First-principles data

CH3C(CH)O* on Ir(211)
functional: rev-vdW-DF2
shortest bond from adsorbate C to surface Ir: 2.09 Å
shortest bond from adsorbate O to surface Ir: 2.10 Å
C-H bond length within the adsorbate: 1.10 Å
longest C-C bond length within the adsorbate: 1.50 Å
C-O bond length within the adsorbate: 1.28 Å

aqueous cleavage of the Sn-O bond of Sn(OH)3-OZn(OH)(H2O)2 (a cluster model of an oxide of In, Ga, Zn or Sn, such as IGZO or ITO) by HF2⁻, 3 extra explicit H2O, [etchant] = 1 M, incoming ligand coordinates to the metal first
functional: ωB97M-V/SMD//B3LYP-D4
remark: this method missed its lab check; the metal has fewer neighbors than in many solids, so may react far more easily than its film; the metal may hold too few waters; ωB97M-V's barriers on metals are below measured ones; forms with a further bridge, which can be much lower, were left out
Gibbs energy barrier at 25 °C (largest rise from the reactants or any minimum reached first, even off the path): 66.8 kJ/mol
log10 of the Eyring rate per bond in s⁻¹ (25 °C, 1 mol/L of etchant): 1.1

oxygen-deficient Al-doped rutile TiO2 (2 Ti-site Al and 1 O vacancy in 16 f.u.), lowest arrangement found, (110) film strained 50% of the way to the lattice of RuO2, space group Cm, the ideal rutile cell's axes a ≤ b, single domain at 0 K and fixed strain
functional: r2SCAN+rVV10 with PBEsol's Born charges and ε∞
remark: this method missed its lab check; the rutile cell can't hold a distortion that may lower it; for one orientation of the dopants; the cell is polar, so this may be a frozen ferroelectric's response; undoped rutile TiO2 comes out much too soft
mean static permittivity: 93.9
static permittivity normal to the film: 94.8
static permittivity along a: 79.9
static permittivity along b: 79.9
static permittivity along c: 122

GaN (gallium(III) nitride), Mn_Ga, most favourable atomic arrangement for each defect charge
functional: HSE06
remark: not checked against measurements
change in formation energy at a hydrostatic volume change of -1.5% (charge 0): 26 meV
change in formation energy at a hydrostatic volume change of +1.5% (charge 0): -26 meV
change in formation energy at -2% biaxial strain in the (001) plane (charge 0): 12 meV
change in formation energy at +2% biaxial strain in the (001) plane (charge 0): -182 meV
change in formation energy at -1% strain under uniaxial stress along [100] in the most favourable orientation (charge 0): -20 meV
change in formation energy at +1% strain under uniaxial stress along [100] in the most favourable orientation (charge 0): -44 meV